First-principles data

[DFT (PBEsol)] LaMgPd(20-21) surface (space group P-62m, hexagonal): surface energy = 1.04 J/m²